{"formula": "Zr2Cd", "sg": "I4/mmm", "xc": "PBEsol", "D(E) averaged from about 0.2 eV below to about 0.2 eV above EF [states/eV per atom]": 0.821, "average Fermi velocity [10⁵ m/s]": 3.514, "direction-averaged Drude plasma frequency [eV]": 4.306, "in-plane Drude plasma frequency [eV]": 4.337, "intraband plasma frequency ωp (E ∥ c) [eV]": 4.244, "direction-averaged resistivity scaling figure of merit (ρ0λ) [10⁻¹⁶ Ω m²]": 13.03}